DFT results

| crystal | system | theory | remark | photon energy at which the O K-edge absorption cross section first reaches 0.25 Mb [eV] | absorption-weighted mean photon energy ⟨E⟩ at the O K edge from 528 to 548 eV [eV] | O K-edge XAS peak position (only peak) [eV] |
|---|---|---|---|---|---|---|
| amorphous In-Zn-O with In:Zn = 1:2 | O atom (neighbours Zn at 1.97 Å (which has 4 O), Zn at 1.98 Å (4 O), Zn at 2.00 Å (4 O), Zn at 2.02 Å (4 O)), quenched, defect-free, sample ID 1, 1 eV broadening applied, energy calibrant: measured ZnO peak | r2SCAN with half a core hole | such values missed their lab check; a learned potential made the glass | 532.10 | 538.48 | 536.9 |